According to GW (G0W0@r2SCAN), GeSi₇ (Cm) (-0.8% equibiaxial strain in (001)) has a calculated smallest direct gap of 1.551 eV.

According to evGW0@r2SCAN, InBAl₆N₈ (P3m1) has a calculated smallest direct gap of 2.538 eV.

At the HSE06 level, ZrTi₂GeO₈ (I-4) (same cell size and shape as Hf₂ZrGeO₈) shows a calculated smallest direct gap of 3.787 eV.

At the evGW@r2SCAN level, Cs₃Rb₂AuSb₂ (cesium rubidium gold antimonide) (R-3m) shows a calculated smallest direct gap of 2.554 eV.

According to evGW@r2SCAN, LaAuOS (P4/nmm) has a calculated smallest direct gap of 1.400 eV.

According to GW (G0W0@HSE06), In₃ScO₆ (indium scandium oxide) (R-3) has a calculated smallest direct gap of 4.149 eV.

According to AM05, Si₃Ge₇ (R3m) (-1% equibiaxial strain in (0001)) has a calculated smallest direct gap of 0.478 eV.

At the r²SCAN level, K2Na2TiTe4 (C222) shows a calculated smallest direct gap of 1.521 eV.